Simulation summary

Q: What does r2SCAN+rVV10 give for a Zn atom (in CH3Zn; bonded to C, and to 3 Ir of the surface) of reacted ZnMe2 (split into CH3Zn (on Ir) and CH3 (on Ir)) on bare Ir(111) (coverage 0.98 per nm²) (remark: other products may be lower)?
A: The zinc–carbon bond length is 1.93 angstrom, the shortest Zn(adsorbate)–Ir(surface) bond length is 2.59 angstrom, the maximum Zn–Ir bond distance to the substrate is 2.65 angstrom and the height along the surface normal, measured from the adsorbate-free slab's topmost heavy atom is 2.1 angstrom.

Q: What does r2SCAN+rVV10 give for a Zn atom (in C2H5Zn; bonded to C, and to As of the surface) of reacted ZnEt2 (split into C2H5Zn (on As) and C2H5 (on Ga)) on clean GaAs(110) (coverage 0.74 per nm²) (remark: other products may be lower)?
A: The zinc–carbon bond length is 1.95 angstrom, the adsorbate–surface Zn–As bond length is 2.36 angstrom and the height along the surface normal, measured from the adsorbate-free slab's topmost heavy atom is 1.1 angstrom.

Q: What does r2SCAN+rVV10 give for a Zn atom (in C2H5Zn; bonded to C, and to 3 Mo of the surface) of the adsorbed product of the step ZnEt2 → ZnEt* + Et* on bare Mo(110) (coverage 0.89 per nm²) (remark: the product may have lower forms)?
A: The zinc–carbon bond length is 1.97 angstrom, the shortest Zn(adsorbate)–Mo(surface) bond length is 2.72 angstrom, the maximum Zn–Mo bond distance to the substrate is 2.81 angstrom and the height along the surface normal, measured from the adsorbate-free slab's topmost heavy atom is 2.2 angstrom.

Q: What does r2SCAN+rVV10 give for a Zn atom (bonded to 2 C, and to 2 Si and 2 Ti of the surface) of intact adsorbed ZnEt2 on pristine (001) facet of C54-type TiSi2 (coverage 0.64 per nm²) (remark: the thin slab distorts; the surface is metastable, as it has a lower form)?
A: The zinc–carbon bond length is 2.04 angstrom, the adsorbate–surface Zn–Si bond length is 2.42 angstrom, the adsorbate–surface Zn–Ti bond length is 2.76 angstrom and the height along the surface normal, measured from the adsorbate-free slab's topmost heavy atom is 1.7 angstrom.

Task: estimate the r2SCAN+rVV10 result for a Zn atom (in C2H5O3Zn; bonded to C, and to 2 O of the surface) of the adsorbed product of the step O-ZnEt* + O3 → O-Zn(CH2CH2-OOOH)* (earlier: ZnEt2 binds at O-H and loses Et as C2H6) on hydroxyl-terminated wurtzite ZnO(0001) with bridging OH at a surface density of 5.6 nm⁻² (coverage 0.92 per nm²) (remark: the slab has an unscreened polarization field; the product may have lower forms).
Answer: zinc–carbon bond length 1.96 angstrom, shortest Zn(adsorbate)–O(surface) bond length 1.87 angstrom, maximum Zn–O bond distance to the substrate 2.02 angstrom and height along the surface normal, measured from the adsorbate-free slab's topmost heavy atom 1.3 angstrom

Q: What does r2SCAN+rVV10 give for a Zn atom (in C2H5Zn; bonded to C, and to 2 O of the surface) of the adsorbed product of the step O-H* + ZnEt2 → O-ZnEt* + C2H6 on hydroxylated anatase TiO2 (001) facet with 4.7 singly coordinated OH groups per nm² (coverage 0.78 per nm²) (remark: the real surface's full reconstruction is left out; the product may have lower forms)?
A: The zinc–carbon bond length is 1.93 angstrom, the shortest Zn(adsorbate)–O(surface) bond length is 1.90 angstrom, the maximum Zn–O bond distance to the substrate is 2.12 angstrom and the height along the surface normal, measured from the adsorbate-free slab's topmost heavy atom is 1.1 angstrom.